formula & space group & functional & formation energy from the elements [eV atom⁻¹] \\
\hline
BAl2InN3P & Amm2 & r²SCAN+rVV10 & -0.83 \\
Ti4GaGe & P4/mmm & PBEsol & -0.47 \\
InK$_2$TlCl$_4$ & No. 10 & PET-OMAD-S (machine-learned potential) & -1.42 \\
AlRhRuTi & No. 216 & RPA@r²SCAN & -0.98 \\